First-principles data

Compound	Symmetry	Case	Method	Remark	Result
(0001) face of SiC (4H polytype) bearing one OH per uppermost Si atom	-	W atom (in F5W; bonded to 5 F, and to O of the surface) of the adsorbed product of the step O-H* + WF6 → O-WF5* + HF, coverage 1.02 × 10¹⁴ cm⁻²	r²SCAN+rVV10	an idealized termination; the product may have lower forms	shortest bond length W-F 1.83 Å; longest bond length W-F 1.88 Å; bond length W-O (to the surface) 1.85 Å; height above the adsorbate-free surface's top heavy atom 2.0 Å
dissociation of SiHCl$_{3}$* into SiCl$_{3}$* and H* on the Si-terminated (112) surface of tetragonal MoSi$_{2}$ precovered with 16.9 Si/nm²	-	supercell area of 1.24 nm²	RPBE//rev-vdW-DF2	the layer has a lower arrangement that the search missed; the surface itself rearranges; counts from the reactant's rearranged layer	energy of the transition state relative to the gas-phase reactant 0.85 eV; energy of the transition state less that on the clean surface, both relative to the gas -0.05 eV
the gas-phase dissociation Cr(CO)5(NCMe) → Cr(CO)4(NCMe) + CO	-	NCMe: acetonitrile	ωB97M-V//ωB97X-D3(BJ)	not checked against measurements	bond dissociation energy at 0 K 1.45 eV
α-cristobalite SiO$_{2}$(101) with a single-silanol density of 4.9 nm⁻²	-	reaction O-SiH2(NEt2)* + H2O → O-SiH(NEt2)(OH)* + H2 (co-reactant's ligand exchange; following O-H* + SiH2(NEt2)2 → O-SiH2(NEt2)* + HNEt2; the grafted Si is bonded to one O of the surface), cell area 1.63 nm²	RPBE//r²SCAN+rVV10	not checked against measurements	adsorption energy before reaction (negative if bound) -0.33 eV; reaction energy (from the separated reactants to the separated products) -0.76 eV; reaction energy (from the separated reactants to the separated products, at the best site found) -0.97 eV; reaction energy (from the separated reactants to the adsorbed products, before desorption) 0.07 eV
layer of SiO$_{2}$ on top of Si$_{3}$N$_{4}$	-	added O atom (bonded to 2 Si at 1.59 to 1.66 Å with an angle of 124°; 0.8 Å into the amorphous SiO2 from the interface) at interstitial O (charge -2; 0.8 Å into the amorphous SiO2 from the interface) in a stack	PBEsol ΔSCF on HSE06 geometries	atoms' shifts narrowly missed their lab check; one small model of the interface; atoms move off their sites	core-level O 1s binding-energy shift (relative to the mean line inside the amorphous SiO2 without the defect) -2.32 eV; initial-state part of the O 1s shift (relative to the mean line inside the amorphous SiO2 without the defect) -2.02 eV; final-state (screening) part of the O 1s shift (relative to the mean line inside the amorphous SiO2 without the defect) -0.30 eV
reaction of WO(CH$_{3}$O)F$_{3}$ with CH$_{3}$OH to form WO(CH$_{3}$O)$_{2}$F$_{2}$ and HF in the gas phase	-	-	ωB97X-D3(BJ)	-	W-F distance (reacting bond in the first reactant) 1.86 Å; W-F Mayer bond order (reacting bond in the first reactant) 0.98; Hirshfeld charge on the W in the first reactant 0.95 e; H-O distance (reacting bond in the second reactant) 0.96 Å; H-O Mayer bond order (reacting bond in the second reactant) 0.98
monoclinic HfO2	P21/c	C on O's site next to Mg on Hf's site, charge 0, spin 1, on the O site with 3 Hf at a mean 2.08 Å, about C1 symmetry, nucleus: Hf with 6 O at 2.03 to 2.28 Å and 1 C at 2.47 Å, 2.47 Å from the atom with the most spin	PBEsol on HSE06 geometries	the ground state is unsure	net spin on the atom (in its Voronoi cell) 0.092 electrons
amorphous 1:4:1 indium-gallium-zinc oxide	-	O atom (neighbours Ga at 1.84 Å (which has 4 O), Ga at 1.86 Å (4 O), Zn at 2.01 Å (4 O); 2.18 Å from the defect) at an O vacancy (charge +2; the missing O was bonded to 2 Ga and 1 Zn; nearest metals Ga at 2.0 Å, Ga at 2.3 Å, Ga at 2.6 Å, Zn at 2.7 Å and In at 3.4 Å)	LAK on r²SCAN geometries	such values missed their lab check; a learned potential made the glass; includes a lasting rearrangement of the glass	quadrupole coupling C_Q of ¹⁷O 3.64 MHz; field-gradient asymmetry η 0.20
surface-fluorinated α-Al$_{2}$O$_{3}$(0001), 15.3 F nm⁻²	-	ligand transfer F* + AlCl3 → Cl* + AlFCl2, which hands Cl to a top Al atom (originally bonded to 3 O and 3 F), 1.37 nm² supercell	RPBE//r²SCAN+rVV10	r2SCAN+rVV10 missed its lab check on barriers; a surface atom is also pulled from its site	activation barrier (from the adsorbed state) 1.60 eV; reverse barrier (from the adsorbed products) 0.91 eV
MFM capacitor at V = 0 (film: Pca21 ZrO$_{2}$ (001), both electrodes: TiN (111) with Ti termination)	-	8 cation planes thick, rock-salt TiN strained to fit the film, abrupt single-domain model, polarization counted from cubic fluorite, with 1/2 O removed and 1/2 N added for each outermost cation at its top interface, polarized toward the top interface	r²SCAN+rVV10	not checked against measurements; a band edge is near the Fermi level in r2SCAN+rVV10, so carriers may spill into the film	out-of-plane electric field in the film (negative if it opposes the polarization) -3.7 MV/cm
NbAs	#109	freestanding 1.13-nm-thick (112)-oriented thin film, 10 atomic planes, asymmetric terminations, Nb-terminated upper surface with an ordered array of 3.2 H adatoms per nm², 300 K, current parallel to [11$\bar{1}$]	PBEsol on rescaled r²SCAN geometries	not checked against measurements; functionals differ widely on its moments	ballistic conductance per width (Fermi level shifted by -0.2 eV) 1.83 G₀/nm; ballistic conductance per width (Fermi level shifted by -0.1 eV) 2.71 G₀/nm; ballistic conductance per width (Fermi level shifted by +0.1 eV) 3.46 G₀/nm; ballistic conductance per width (Fermi level shifted by +0.2 eV) 2.82 G₀/nm
GaP (F-43m) with a substitutional tellurium concentration of 1.5×10²¹ cm⁻³ (6.25% of the phosphorus sublattice)	-	periodically repeated neutral dopants, lattice constants fixed at the undoped r2SCAN values, no SOC	r2SCAN	not checked against measurements	Fermi level above the conduction band edge (undoped host with as many electrons in rigid bands) 0.309 eV; density of states at the Fermi level (undoped host with as many electrons in rigid bands) 9.7e+21 per eV per cm³